Calculated properties

| formula | case | functional | remark | ΔE_B(In 3d) relative to the In average in the defect-free film (mean of the 8 sites coordinated to 4 O) [eV] | ΔE_B(In 3d) relative to the In average in the defect-free film (mean of the 13 sites coordinated to 5 O) [eV] | Zn 2p XPS binding-energy shift from the element's average in the defect-free film (mean over 32 Zn-occupied sites) [eV] | lowest shift in Zn 2p core-electron binding energy (ΔCEBE) among 32 zinc sites, measured from the zinc mean in the defect-free film [eV] | Zn 2p binding energy minus its mean over Zn atoms in the defect-free film, highest of 32 sites where the atom in question is Zn [eV] | ΔE_B(Zn 2p) relative to the Zn average in the defect-free film (mean of the 12 sites coordinated to 3 O) [eV] |
|---|---|---|---|---|---|---|---|---|---|
| amorphous InGaZnO4 (a-InGaZnO4) | metal atom (of those within 4 Å) whose 1s level changes most at an O vacancy (charge +2) | LAK ΔSCF on r²SCAN geometries | not checked against measurements; a learned potential made the glass; without the cell's charged background, about 0.2 eV higher per unit of positive charge; some sites include a lasting rearrangement of the glass | 0.51 | 0.36 | 0.53 | -0.79 | 1.29 | 0.82 |